Calculated properties

Formula  Space group  Case  Theory  Net moment [μB per atom]
Ag3Co  Imm2  on the lattice of Ru3Co  WC  0.36